{"compound": "Al5P2As2Sb", "space_group": "#44", "method": "DFT (PBEsol)", "formation energy [eV per atom]": -0.39}
{"compound": "VCuAl2", "space_group": "#123", "method": "SCAN", "formation energy [eV per atom]": -0.33}
{"compound": "MgAu2ZnAl", "space_group": "P3m1", "method": "r2SCAN-L", "formation energy [eV per atom]": -0.36}
{"compound": "In3Al2P4Sb", "space_group": "#160", "method": "PET-MAD-S 1.6 (machine-learned potential)", "formation energy [eV per atom]": -0.39}